Q: What does HSE06 on r2SCAN+rVV10 geometries give for an interstitial O at the 180° domain wall on (100) in polar orthorhombic (Pca21) HfO2 (DW with inverted tetragonal pattern and registered polar layers, defect charge -2, at (0, 0, 0.5) in non-polar parent-cell coordinates, wall area per defect 51 Å²) (remark: not checked against measurements; the interstitial leaves its cage as the wall passes; the defect changes its form as the wall passes; uncorrected for its images' field, which can attract the wall)?
A: The magnitude of the defect energy difference between the two domains is 0.002 eV.

Task: estimate the HSE06-D3(BJ) on r2SCAN+rVV10 geometries result for SnSSe(Se-Sn-S)/ZrS2, halfway between AbC AcB and AbC BaC, SnSSe on top and its atoms listed from the bottom (sites labeled bottom to top, uppercase for anions and lowercase for cations, strained to the same lattice parameter) (remark: not checked against measurements; sensitive to the layer spacing, which this method didn't relax).
Answer: relative stacking energy (AbC AcB set to zero) 30.16 meV per unit cell

Q: What does rev-vdW-DF2 give for an ordered monolayer of the alkyne C8H6 (R-C≡CH → RCC* + ½ H2, R = phenyl) on Ir(111) (clean surface) (3.93 molecules/nm², 2 per cell) (remark: this kind of calculation missed its lab check)?
A: The monolayer thickness d between the uppermost atoms of the uncoated substrate and of the molecules, neglecting H is 6.0 Å.

Task: estimate the RPBE at r2SCAN's lattice result for a native Al interstitial in AlN (q = -1, point group C1) (remark: the structure may be metastable in r2SCAN; the structure changed as it relaxed).
Answer: minimum Al-N bond distance at the defect site 1.841 Å

Q: What does PBE0-D3(BJ)//ωB97X-D3(BJ) give for the gas-phase reaction WOF4 + (CH3)3CNH2 → WO((CH3)3CNH)F3 + HF (remark: the same calculation in ωB97M-V missed its lab check on transition metals' reaction enthalpies)?
A: The ΔH of reaction at 298 K is 18.5 kJ mol⁻¹.

Q: What does r2SCAN+rVV10 give for the reaction FeCl2* + F* + HCl(g) → FeCl3* + HF(g) at a top Fe atom (originally bonded to 5 F) on FeF3(01-12), fivefold site (surface unit cell of 1.33 nm²) (remark: not checked against measurements; a state may be metastable)?
A: The reaction energy of the ligand's uptake is 1.11 eV.

Task: estimate the HSE06 on r2SCAN+rVV10 geometries result for Tb-substituted polar orthorhombic Hf0.5Zr0.5O2 with Tb on 6.25% of cation sites and 1.56% of the O sites vacant to compensate it (0 GPa, one Hf15Zr15Tb2O63 quasirandom supercell, spatially uniform +P to −P switching, tetragonal pathway) (remark: 4f levels left out).
Answer: calculated energy gap (at the transition state) 5.27 eV

Q: What does r2SCAN+rVV10 on rev-vdW-DF2 geometries give for an ordered monolayer of the carboxylic acid C5H10O2 (R-COOH → RCOO* + ½ H2, R = butyl) on Ti(0001) (clean surface) (4.49 molecules/nm², 1 per cell) (remark: not checked against measurements; r2SCAN+rVV10's magnetism here may be an artefact)?
A: The surface work function prior to functionalisation is 4.62 eV.

Q: What does HSE06 on r2SCAN geometries give for an O atom (bonded to 1 In and 2 Zn; 3.16 Å from the defect) at an O vacancy holding one H (charge -1; as H on metal; the missing O was bonded to 2 In and 2 Zn; nearest metals Zn at 1.8 Å, Zn at 2.0 Å, In at 2.3 Å, In at 2.7 Å and Zn at 3.4 Å) in amorphous indium zinc oxide with an atomic In:Zn ratio of 1:5 (remark: such values missed their lab check; a learned potential made the glass; it may ionize in a larger cell; metals trap two of the electrons, and in HSE06 such forms are almost never as stable as charge +1)?
A: The ¹⁷O quadrupole coupling constant (C_Q) is 3.36 MHz.

Q: What does DD-r2SCAN give for a native O interstitial next to a Ga antisite on the Zn site in GaInO4Zn (P2/m) (cation-ordered cell, M = 0 μB at charge +1, M = 1 μB at charge 0, metastable structure in charge state +1) (remark: a lower electronic state was found; one charge is never the lowest (negative U); the pair isn't bound at some charges; one vibration describes it poorly; from an extrapolated curve; such values missed their lab check)?
A: The Huang–Rhys factor S for relaxation in charge state 0 from the geometry of charge state +1 is 140.

Q: What does r2SCAN on HSE06 geometries give for an O vacancy next to Nb at the Zr position in m-O2Zr (charge -2, spin 1/2, on the O site with 4 Zr at a mean 2.21 Å, about C1 symmetry, nucleus: O with 3 Zr at 2.04 to 2.17 Å, 3.55 Å from the atom with the most spin) (remark: the sign means little, as η is near 1)?
A: The CQ(¹⁷O) is 0.60 MHz.

Task: estimate the DFT (r2SCAN) result for C on P's site next to a vacancy of P in zinc-blende InP (F-43m) (in its lowest form at each charge).
Answer: lowest eigenvalue of the elastic dipole tensor in charge state 0 (positive for lattice expansion) -18.3 eV, second-largest principal component of the elastic dipole tensor for charge state 0 (positive if the defect expands the lattice) -12.2 eV and maximum eigenvalue of the elastic dipole tensor Pij for q = 0 (positive = expansive) -9.0 eV

Q: What does DFT (r2SCAN) give for S on Si's site next to Zn on Si's site in diamond cubic Si (Fd-3m) (in its lowest form at each charge) (remark: one charge would lose its carrier to a band)?
A: The (+1/0) CTL above the VBM is -0.10 eV, the pressure derivative of the (+1/0) level position above the valence-band maximum is -5 meV/GPa and the pressure dependence of the (+1/0) level depth below EC, d(EC − ET)/dP is -12 meV/GPa.

Q: What does r2SCAN+rVV10 give for Tb-substituted polar orthorhombic HfO2 with Tb on 12.5% of cation sites and 3.12% of the O sites vacant to compensate it (cell and ions relaxed to zero stress, single Hf28Tb4O62 SQS cell)?
A: The mean polar displacement of the anions from their fluorite sites is 0.243 Å.

Task: estimate the optB88-vdW//rev-vdW-DF2 result for the elementary step SiHCH3* → SiCH3* + H* on the Si-terminated (210) surface of HfSi (cell with b < c < a) (remark: not checked against measurements).
Answer: ΔE_rxn (species adsorbed separately) 0.60 eV

Task: estimate the harmonic transition-state theory on RPBE//rev-vdW-DF2 result for the HCl* + O* → OH* + Cl* step on the Al-terminated (100) facet of NiAl (remark: no saddle, as the path falls straight to the products; a reactant or product has no intact minimum).
Answer: log₁₀(k_−1/s⁻¹), reverse step, per site with θ = 1 for each reacting adsorbate, T = 300 °C 0.4

Task: estimate the HSE06-D3//r2SCAN+rVV10 result for NF3 on GaN(0001) where each top Ga atom carries either OH (three in four) or H2O (one in four) (coverage 0.95 per nm², reacted: split into NOF (with O from the surface, unbound) and 2 × F (on Ga), 2 F-N bonds opened) (remark: not checked against measurements; the slab has an unscreened polarization field; the surface is metastable, as it has a lower form; other products may be lower).
Answer: reactive chemisorption energy, gas-phase reference (negative = exothermic) -3.77 eV

Task: estimate the r2SCAN+rVV10 result for a freestanding corundum-type Al2O3 (α phase, R-3c) nanosheet with (10-10) faces and a thickness of 12 cation layers (indices referred to a 4.8 × 4.8 × 13.0 Å cell, 2 × (2 N substituting for 3 O) per 62 Å² surface cell on each side) (remark: not checked against measurements).
Answer: avg. bond length of surface O (CN = 3) 1.82 Å and avg. Bader charge of surface O (CN = 3) -1.67 e

Q: What does hybrid DFT (HSE06) give for interstitial hydrogen near the interface between HfO2 and Ge(001) (1.2 Å into the Ge from interface 2, the lower (001) face of Ge against HfO2, bonded to 1 O at charge +1, bonded to 1 O at charge -1) (remark: one site in one model; includes a wider rearrangement of the stack; the H stays a proton, with its electrons on the stack's own atoms; its depth differs with its charge; this method missed its lab check)?
A: The effective correlation energy U_eff at charge state 0 is -0.69 eV.

Q: What does DD-r2SCAN give for a B vacancy in c-BN (total magnetic moment 2 μB for q = -1 and 1 μB for q = -2)?
A: The (-1/-2) CTL above the VBM is 3.24 eV and the (-1/-2) CTL below the CBM is 3.44 eV.

Task: estimate the harmonic transition-state theory on RPBE//rev-vdW-DF2 result for the reaction Ru(Me-amd)2(CO)2* → Ru(Me-amd)(CO)2* + Me-amd* on Ru(0001) precovered with 1.9 Me-amd per nm² (1.59 nm² cell, Me-amd: N,N'-dimethylacetamidinate) (remark: may be too fast, as any rise to the separated fragments isn't counted; the reactant is unbound in this method, so this means little).
Answer: log10(kf/s⁻¹) at 200 °C 8.7, log10(kf/s⁻¹) at 300 °C 9.7 and log10(kf/s⁻¹) at 400 °C 10.4

Q: What does ωB97X-D3(BJ) give for the transition state of the gas-phase protolysis Co(EtCp)2 + HCOOH → Co(EtCp)(HCOO) + EtCpH (doublet path; EtCpH: 1-ethylcyclopentadiene)?
A: The imag. freq. (abs. value) is 1511 cm⁻¹, the net charge of the first reactant fragment from Hirshfeld population analysis is 0.05 e and the net spin population on the first reactant fragment is 0.98.

Q: What does r2SCAN on r2SCAN+rVV10 geometries give for a surface In atom (bonded to 5 O, and to N of the adsorbate; 1.0 Å below the adsorbate-free surface's top heavy atom; one of 2 alike) beside intact adsorbed SiMe2(NMe2)2 on pristine bixbyite-type In2O3(111) (coverage 0.56 × 10¹⁴ cm⁻²)?
A: The atoms-in-molecules (AIM) charge on In in the ground state is 1.91 e and the Q_Bader of In (final state, incl. core-hole charge) is 2.32 e.

Q: What does r2SCAN with semicore states give for an O atom (bonded to 3 In and 1 Ga at 2.10 to 2.25 Å) in amorphous In-Ga oxide (In:Ga = 3:1) (defect-free, quenched sample 8) (remark: such values missed their lab check; a learned potential made the glass)?
A: The ¹⁷O quadrupole coupling constant (C_Q) is 1.92 MHz.

Task: estimate the DFT (r2SCAN) result for an O atom (bonded to 1 In and 2 Ga; 3.45 Å from the defect) at an O vacancy (charge +2; the missing O was bonded to 1 In and 2 Ga; nearest metals Ga at 2.0 Å, In at 2.0 Å, Ga at 3.0 Å, Ga at 3.1 Å and Ga at 3.5 Å) in a-InGaZnO (In:Ga:Zn = 2:3:1) (remark: not checked against measurements; a learned potential made the glass; without the cell's charged background, about 0.2 eV higher per unit of positive charge; with the core hole its sign may differ).
Answer: O 1s binding energy shift in the initial-state approximation, relative to the O mean in the pristine film 0.06 eV and initial-state O 1s core-level binding energy shift relative to the same atom in the defect-free structure 0.20 eV

Q: What does harmonic transition-state theory on optB88-vdW//rev-vdW-DF2 give for the reaction NH2* → NH* + H* on Sc/Si-terminated ScSi(010) (axes c < a < b) (remark: the same calculation in rev-vdW-DF2 missed its lab check on barriers)?
A: The log10(kf/s⁻¹) at 200 °C is -5.4, the log10(kf/s⁻¹) at 300 °C is -2.1, the log10(kf/s⁻¹) at 400 °C is 0.3 and the log₁₀(k_−1/s⁻¹), reverse step, per site with θ = 1 for each reacting adsorbate, T = 300 °C is 1.6.

Q: What does r2SCAN+rVV10 give for polar orthorhombic (Pca21) HfO2 with Sc on 6.25% of the cation sites and compensating vacancies on 1.56% of the O sites ((001) film at +1% biaxial strain, one quasi-random Hf30Sc2O63 cell, uniform polarization reversal with oxygen crossing the cation planes, through Pbcm) (remark: this method missed its lab check; real films switch at far lower fields)?
A: The intrinsic coercive field from the maximum slope of the switching path, forward is 18.1 MV/cm and the intrinsic coercive field from max. dE/dP along the path, backward switching is 17.9 MV/cm.

Task: estimate the ωB97M-V/SMD//B3LYP-D4 with no outer waters result for the aqueous conversion of [Ce(CH3O3S)(H2O)8]²⁺ (tricapped trigonal prismatic, doublet, ligand bound by 1 sulfuryl O) to [Ce(CH3O3S)(H2O)7]²⁺ (tricapped trigonal prismatic, doublet, ligand bound by 2 sulfuryl O) (balanced by liquid water; ligand, in any protonation state: methanesulfonate) (remark: not checked against measurements).
Answer: standard free energy change ΔG° at 25 °C -3.4 kJ mol⁻¹

Q: What does r2SCAN with semicore states give for an O atom (bonded to 2 In, 1 Ga and 1 Zn at 1.96 to 2.18 Å) in amorphous In-Ga-Zn oxide (In:Ga:Zn = 1:1:2) (defect-free, quenched sample 7) (remark: such values missed their lab check; a learned potential made the glass)?
A: The ¹⁷O quadrupole coupling constant (C_Q) is 3.22 MHz.

Q: What does PBE0-D3(BJ)/SMD//B3LYP-D4 give for the NH3-induced splitting of the Si–N bond in a water-solvated silicon nitride cluster (Si(NH2)3-NH2) (1 M etchant, 3 more waters treated explicitly, associative channel) (remark: this method missed its lab check)?
A: The Gibbs energy ΔG at 25 °C of the third intermediate (an adduct) referenced to infinitely separated reactants is 50.7 kJ mol⁻¹ and the G(product complex) − G(separated reactants) at 25 °C is 3.2 kJ mol⁻¹.

Task: estimate the HSE06 ΔSCF on r2SCAN geometries result for an O atom (neighbours Zn at 1.93 Å (which has 4 O), Zn at 2.01 Å (3 O), Zn at 2.07 Å (4 O), In at 2.21 Å (6 O); 3.2 Å from the defect) at interstitial H (charge -1; as H on metal; nearest metals Zn at 1.7 Å, Zn at 1.9 Å, Zn at 2.5 Å, Zn at 2.8 Å and Zn at 3.1 Å) in amorphous In-Ga-Zn oxide (In:Ga:Zn = 2:1:3) (remark: not checked against measurements; a learned potential made the glass; usually not the lowest form at this charge; includes a lasting rearrangement of the glass; without the cell's charged background, about 0.2 eV higher per unit of positive charge).
Answer: EB(O 1s) − ⟨EB(O 1s, defect-free film)⟩ -0.13 eV

Q: What does transition-state theory on PBEsol with r2SCAN+rVV10's prefactor give for a single Y adatom on the Au(111) surface (remark: the same calculation in r2SCAN+rVV10 missed its lab check on barriers; only a scale, as the barrier is under 3 kT)?
A: The single-path hopping rate in the most favourable direction at 25 °C is 1.8e+11 s⁻¹, the single-path hopping rate in the most favourable direction at 100 °C is 3e+11 s⁻¹, the single-path hopping rate in the most favourable direction at 250 °C is 5.7e+11 s⁻¹ and the single-path hopping rate in the most favourable direction at 400 °C is 8.1e+11 s⁻¹.